Computed values

## rhombohedral Bi(11-20) surface, film 9.2 angstroms in thickness
DFT (PBE) results
remark: doubtful
density of states within about 0.2 eV of the Fermi level: 0.245 states/eV per atom

## Pd [Fm-3m]
r2SCAN meta-GGA results
remark: doubtful
density of states within about 0.4 eV of the Fermi level: 1.542 states/eV per atom

## orthorhombic Hf2Ti2NbC2N3 [Imm2]
r2SCAN meta-GGA results
density: 9.295 g/cm³
mean distance to the nearest neighbour: 2.187 Å
lattice constant a: 3.141 Å
lattice constant b: 4.437 Å
lattice constant c: 15.68 Å
mean distance from N to its 6 nearest neighbours: 2.226 Å

## monoclinic La2Y2N3F3 [Pm]
DFT (PBEsol) results
formation energy: -2.57 eV per atom